IrO2 [P42/mnm], Os migration by the interstitial mechanism
functional: DFT (r2SCAN)
remark: a structure wasn't relaxed in its final electronic state
net atomic charge of Os from Bader analysis, lowest-energy state: 1.93 e
Os magnetic moment in the lowest-energy configuration: 0 Bohr magnetons
ΔV_rel (ground state): 15.0 Å3
shortest Os-O distance in the lowest-energy state: 1.88 Å
shortest Os-Ir distance in the lowest-energy state: 2.44 Å